When a neutral Sn vacancy in Sn4TeS3 (Pm) is calculated with r²SCAN+rVV10, the change in total supercell magnetisation on introducing a vacancy is 0.00 μB.